Calculated properties

Crystal & System & Functional & Remark & Initial-state ΔBE(O 1s) vs. the O mean in the defect-free film [eV] & Defect-induced initial-state shift in the O 1s binding energy of the same atom [eV] \\
\hline
amorphous In-Ga-Zn oxide (In:Ga:Zn = 2:3:1) & O atom (bonded to 1 In, 1 Ga and 2 Zn; 3.47 Å from the defect) at an O vacancy (charge +2; the missing O was bonded to 1 In, 2 Ga and 1 Zn; nearest metals Zn at 2.2 Å, Ga at 2.3 Å, Ga at 2.3 Å, In at 2.5 Å and Ga at 3.3 Å) & DFT (r2SCAN) & not checked against measurements; a learned potential made the glass; includes a lasting rearrangement of the glass; without the cell's charged background, about 0.2 eV higher per unit of positive charge; with the core hole its sign may differ & 0.18 & 0.32 \\
amorphous In-Zn mixed oxide with a molar In-to-Zn ratio of 1:2 & O atom (neighbours In at 2.10 Å (which has 5 O), In at 2.16 Å (5 O), In at 2.20 Å (5 O), In at 2.62 Å (6 O); 2.66 Å from the defect) at an O vacancy holding one H (charge +1; as H on metal; the missing O was bonded to 2 In and 2 Zn; nearest metals Zn at 2.0 Å, In at 2.1 Å, Zn at 2.1 Å, In at 2.5 Å and Zn at 2.9 Å) & DFT (r2SCAN) & not checked against measurements; a learned potential made the glass; without the cell's charged background, about 0.2 eV higher per unit of positive charge; with the core hole its sign may differ & 0.18 & 0.27 \\
amorphous In-Zn mixed oxide with a molar In-to-Zn ratio of 1:5 & O atom (bonded to 1 In and 4 Zn; to 4 Zn without the defect; 3.81 Å from the defect) at an O vacancy holding one H (charge -1; as H on metal; the missing O was bonded to 2 In and 2 Zn; nearest metals Zn at 1.8 Å, In at 2.3 Å, In at 2.4 Å, Zn at 2.7 Å and Zn at 3.6 Å) & DFT (r2SCAN) & not checked against measurements; a learned potential made the glass; it may ionize in a larger cell; metals trap two of the electrons, and in HSE06 such forms are almost never as stable as charge +1; without the cell's charged background, about 0.2 eV higher per unit of positive charge; with the core hole its sign may differ & 0.01 & 0.05 \\
amorphous In-Ga mixed oxide with a molar In-to-Ga ratio of 1:2 & O atom (bonded to 1 In and 2 Ga; 3.57 Å from the defect) at an O vacancy (charge +2; the missing O was bonded to 3 Ga; nearest metals Ga at 2.1 Å, Ga at 2.4 Å, Ga at 2.5 Å, In at 3.2 Å and Ga at 3.3 Å) & DFT (r2SCAN) & not checked against measurements; a learned potential made the glass; without the cell's charged background, about 0.2 eV higher per unit of positive charge; with the core hole its sign may differ & 0.41 & 0.35 \\
In-Ga-Zn oxide (amorphous, 4:1:1 metal atomic ratio) & O atom (bonded to 2 In and 1 Ga; 3.35 Å from the defect) at an O vacancy holding one H (charge +1; as H on metal; the missing O was bonded to 3 In; nearest metals In at 2.1 Å, In at 2.2 Å, In at 2.2 Å, In at 3.0 Å and In at 3.5 Å) & DFT (r2SCAN) & not checked against measurements; a learned potential made the glass; without the cell's charged background, about 0.2 eV higher per unit of positive charge; with the core hole its sign may differ & -0.02 & 0.08 \\
amorphous In-Zn mixed oxide with a molar In-to-Zn ratio of 5:1 & O atom (bonded to 4 In; 3.04 Å from the defect) at an O vacancy with one H 2.8 Å away (charge -1; as H on metal; the missing O was bonded to 2 In and 1 Zn; the metals nearest to the vacant site are In at 1.8 Å, Zn at 1.9 Å, In at 2.5 Å, Zn at 2.7 Å and In at 3.6 Å) & DFT (r2SCAN) & not checked against measurements; a learned potential made the glass; it may ionize in a larger cell; metals trap two of the electrons, and in HSE06 such forms are almost never as stable as charge +1; without the cell's charged background, about 0.2 eV higher per unit of positive charge; with the core hole its sign may differ & -0.01 & -0.04 \\